Simulation summary

[MACE-MPA-0 (machine-learned potential)] Y5Ru4Ga [P4/mmm], neutral Y vacancy (14-fold site), 40-atom cell, from the pure elements (remark: doubtful: a label or description may not fit the structure that was computed): formation energy E_f = 2.96 eV